Task: estimate the r²SCAN result for cubic La₂Pd₂₁Si₆ (space group Fm-3m).
Answer: average Bader charge of La 1.62 e, average Bader charge of Pd -0.42 e and average Bader charge of Si 0.94 e

Q: What does r²SCAN+rVV10 give for Cu2WSe4 (space group P-42m)?
A: The average Bader charge of Cu is 0.38 e, the average Bader charge of W is 1.35 e and the average Bader charge of Se is -0.53 e.

Task: estimate the r²SCAN result for tetragonal CuGaAl₄ (space group I4₁/amd).
Answer: average Bader charge of Cu -3.08 e, average Bader charge of Ga -2.53 e and average Bader charge of Al 1.40 e

Task: estimate the r²SCAN result for orthorhombic KB₃N₂H₁₂ (space group Cmcm).
Answer: average Bader charge of K 0.86 e, average Bader charge of B 1.98 e, average Bader charge of N -1.56 e and average Bader charge of H -0.31 e